- amorphous Ta₂O₅ with one added Ir atom, net charge +2, mean of per-cell minimum-energy sites: r²SCAN (remark: this method missed its lab check; a learned potential made the glass) distance from Ir to its nearest atom 1.96 Å